compound; space group; functional; result
scheelite strontium tungstate; -; evGW0@PBEsol; calculated lowest direct band-gap energy E_dir 7.092 eV
Cu2ZnCdGa2S6; P1; HSE06; "calculated lowest direct band-gap energy E_dir 1.643 eV; orientationally averaged effective hole mass (harmonic average) 0.513 m0"